DFT results

## tetragonal Co$_{2}$B (cobalt boride) in I4/mcm, No. 140, (321) face
r²SCAN results
surface energy: 2.80 J/m2